At the HSE06 level, celestine (SrSO4) shows a calculated band gap of 8.09 eV.
According to HSE06, U2O5 (space group Pbam) has a calculated band gap of 2.96 eV.